Computed values

* RbBr$_2$ (C2/m): r²SCAN+rVV10 formation energy -1.3 eV/atom
* PbPo6Te2 (P4/nmm), no spin: DFT (r2SCAN) formation energy -0.1 eV/atom
* Cu2Pd3Se4 (P21/c): DFT (r2SCAN) formation energy -0.3 eV/atom
* NaGe$_2$HO (P-3m1): r²SCAN+rVV10 formation energy -0.7 eV/atom
* La2Lu3Pd2Ag2 (Cmmm): DFT (r2SCAN) formation energy -0.5 eV/atom
* yttrium titanium tantalum oxide (YTiTaO$_6$) (P2$_1$/c): DFT (r2SCAN) formation energy -3.5 eV/atom
* CaY2Te3 (P63/mmc): r²SCAN+rVV10 formation energy -1.7 eV/atom
* ordered Na$_{0.5}$Li$_{0.5}$CoS$_2$ (P-3m1): r²SCANh formation energy -0.9 eV/atom
* Rb$_3$AuSn$_4$ (Pmmn): DFT (r2SCAN) formation energy -0.4 eV/atom
* BaSnS2 (P21/c): r²SCAN+rVV10 formation energy -1.5 eV/atom
* delta-niobium(III) nitride: r²SCAN+rVV10 formation energy -1.2 eV/atom [observed: NbN (phase not stated): formation enthalpy -236.4 kJ/mol (298.15 K)]
* zinc tungsten oxide (ZnWO$_4$) (P2/c): hybrid DFT (HSE06) formation energy -2.0 eV/atom [observed: formation enthalpy -293 kcal/mol, or -2.12 eV/atom (298 K)]
* Pb$_2$WO$_5$ (Cc): DFT (r2SCAN) formation energy -1.9 eV/atom
* LiInH$_4$ (I4$_1$/a): r²SCAN+rVV10 formation energy 0.0 eV/atom
* HgTaS$_2$ (P6$_3$/mmc): DFT (r2SCAN) formation energy -0.9 eV/atom
* scheelite-type lutetium vanadate (I4$_1$/a): r²SCAN+rVV10 formation energy -3.3 eV/atom
* antiperovskite Ca$_3$BiN (Pm-3m): DFT (PBEsol) formation energy -1.1 eV/atom
* Ba$_3$ZrO$_5$ (Pmm2): DFT (r2SCAN) formation energy -3.2 eV/atom
* Ba$_2$PtSn (Amm2): DFT (r2SCAN) formation energy -0.8 eV/atom
* MgAl$_4$ (P6$_3$/mmc): r²SCAN+rVV10 formation energy 0.0 eV/atom
* dipotassium triselenide (K$_2$Se$_3$) (Cmc2$_1$): DFT (r2SCAN) formation energy -1.0 eV/atom
* Cs3Cd2I2Br5 (I4/mmm): DFT (PBEsol) formation energy -1.3 eV/atom
* PtSbS (P2$_1$3): DFT (r2SCAN) formation energy -0.5 eV/atom
* monoclinic Ba$_2$BiSbO$_6$: DFT (r2SCAN) formation energy -2.2 eV/atom